Simulation summary

Crystal & System & Functional & Remark & Result \\
\hline
amorphous HfO$_{2}$ surface with OH at an areal density of 6.7 nm⁻² & surface O atom (bonded to 2 H and Hf; donating an H bond to O; 1.1 Å below the adsorbate-free surface's top heavy atom) beside intact adsorbed NbCl5, adsorbed at an areal density of 0.84/nm² & r2SCAN+rVV10 & one small patch, and a learned potential made the glass; a bond of the surface opens & min. O-H bond distance 0.96 Å; largest bonded O–H distance 1.02 Å; O-Hf bond distance 2.18 Å; H···O hydrogen-bond length (as donor) 1.48 Å \\
CoCl$_{2}$(10$\bar{1}$4) with a single extra CoCl$_{2}$ formula unit & added Co atom (originally bonded to 4 Cl) carrying 2 THF, A = 1.49 nm² per surface cell & r2SCAN+rVV10 & - & Bader charge on Co 1.26 e; Σq_Bader over the ligands 0.14 e; displacement of the Co atom away from the surface 1.88 Å; shortest Co-surface bond distance, d$_{min}$ 2.25 Å; number of unbroken bonds between the Co atom and the surface 1 \\